compound & symmetry & system & method & remark & result & expt. \\
\hline
magnesium boronitride & P4/mmm, no. 123 & (001) biaxial strain, ε = -2% & DFT (PBEsol) & - & lowest Γ-point phonon frequency excluding acoustic modes (imaginary reported as negative) 144.3 cm⁻¹; average κ$_L$ at 300 K 22.29 W/(m K); κ$_{lat}$ ⊥ c at 300 K 26.04 W/(m K); isotropic average of the lattice thermal conductivity tensor at 300 K in the absence of isotopic disorder 23.07 W/(m K) & - \\
LiRh$_2$Ti & P4/mmm, no. 123 & - & HSE06 hybrid DFT & - & computed band gap 0.00 eV & - \\
AgSn2 & Fm-3m & +1.6% biaxial strain in the (111) plane, other dimensions held & MS-B86bl & doubtful & DOS near E$_F$ (about ±0.2 eV) 0.525 states/eV per atom; Fermi-surface average of v$_F$ 10.33 10⁵ m/s & - \\
SnZnZr$_6$ & Pm$\bar{3}$, no. 200 & - & DFT (PBEsol) & - & lowest Γ-point phonon frequency excluding acoustic modes (imaginary reported as negative) 106.5 cm⁻¹; dimensionless electron–phonon coupling λ$_{el}$-ph 0.666; electronic mean free path ℓ at 300 K 2.477 nm & - \\
BSi2As & I-42d & +1.5% biaxial strain in the (001) plane, other dimensions held & DFT-LDA & doubtful: the gap is so narrow that the bands may be crossed or inverted & computed minimum vertical band gap 0.024 eV & - \\
Mg2Ge & P4/nmm & - & r2SCAN meta-GGA & - & resistivity ρ at 300 K 41.8 uOhm cm & - \\
orthorhombic perovskite lanthanum gallium oxide & - & (001) biaxial strain, ε = -1.5% & r2SCAN meta-GGA & - & largest Ga–ligand distance in the first coordination shell 1.971 angstrom; lattice strain perpendicular to the (001) planes 1.164 % & - \\
AsO$_2$Y$_2$ & I4/mmm, no. 139 & - & DFT (PBEsol) & - & a-axis lattice constant 3.741 angstrom; length of lattice vector c 12.65 angstrom; density 5.340 g cm⁻³; mean NN distance 2.418 angstrom & - \\
Nb$_8$Ta$_3$W & C2/m, no. 12 & - & r2SCAN meta-GGA & - & volume per atom 17.8 Å3/atom & - \\
barium fluosilicate & Fm$\bar{3}$m, no. 225 & - & DD-PBE0 & - & computed minimum vertical band gap 13.48 eV & - \\
ordered Sn$_{0.25}$Si$_{0.25}$Ge$_{0.5}$ & Pmm2, no. 25 & - & r2SCAN meta-GGA & - & volume per atom 24.9 Å3/atom & - \\
InLaN$_4$Sc$_2$ & I4/mmm, no. 139 & - & vdW-DF & doubtful: the gap is so narrow that the bands may be crossed or inverted & computed minimum vertical band gap 0.197 eV & - \\
CuLi$_5$ & P4/mmm, no. 123 & lattice parameters set to Ag$_5$Cu values & r2SCAN meta-GGA & - & DOS near E$_F$ (about ±0.2 eV) 0.386 states/eV per atom & - \\
Cs$_4$CuKO$_2$Se & P4/mmm, no. 123 & - & DFT (PBEsol) & without LO-TO splitting & highest optical phonon frequency at Γ 617 cm⁻¹ & - \\
WPtCu & P4/nmm & -1% biaxial strain in the (110) plane & r2SCAN meta-GGA & - & lowest Γ-point phonon frequency excluding acoustic modes (imaginary reported as negative) 50.90 cm⁻¹ & - \\
AgRh$_2$Ru$_3$ & P3m1, no. 156 & - & DFT (PBEsol) & - & bulk resistivity × MFP, basal plane 4.321 10⁻¹⁶ Ω m²; bulk resistivity × MFP, c direction 12.20 10⁻¹⁶ Ω m²; isotropic Poisson ratio (VRH) 0.284; polycrystalline P-wave velocity 6.030 km/s; transverse acoustic velocity v$_T$ in polycrystalline form 3.313 km/s; Debye temperature (elastic) 457.3 K & - \\
Cd2Zn3Se5 & Imm2 & - & r2SCAN meta-GGA & - & volume per atom 25.0 Å3/atom & - \\
AlCaZn & F$\bar{4}$3m, no. 216 & - & MS1 & - & DOS near E$_F$ (about ±0.2 eV) 0.882 states/eV per atom; Fermi-surface average of v$_F$ 3.565 10⁵ m/s & - \\
Mn$_3$Mo & Immm, no. 71 & (001) biaxial strain, ε = -0.8% & DFT (PBEsol) & - & DOS near E$_F$ (about ±0.2 eV) 1.374 states/eV per atom; Fermi-surface average of v$_F$ 2.444 10⁵ m/s; spin polarisation of the electronic states near the Fermi level 47.46 %; largest on-site spin moment 1.513 μB; ΔE vs. the undeformed cell 1.984 meV per atom; mean in-plane stress σ$_∥$ (positive = tensile) -3.027 GPa & - \\
SrAgSCl & P4/nmm & +2.4% uniaxial strain along [001] & DFT (PBEsol) & - & volume per atom 22.2 Å3/atom & - \\
2H-zinc monosulfide & - & [0001], [11$\bar{2}$0] shear strain component = +4.5% & MGGAC & - & computed minimum vertical band gap 3.335 eV & unstrained ZnS (2H, P63mc): band gap = 3.91 eV (2 K, gap at Gamma) \\
CuPd$_5$Zn$_2$ & I4/mmm, no. 139 & - & vdW-DF-cx & doubtful & DOS near E$_F$ (about ±0.2 eV) 0.344 states/eV per atom & - \\
GeHf$_2$S$_4$Se$_2$ & Cm, no. 8 & uniaxially strained by -1.5% along [010] & SevenNet-0+D3(BJ) (machine-learned potential) & - & volume per atom 21.8 Å3/atom & - \\
Bi3SbTe6 & Cm & - & r2SCAN+D3(BJ) & - & formation energy per atom -0.22 eV atom⁻¹ & - \\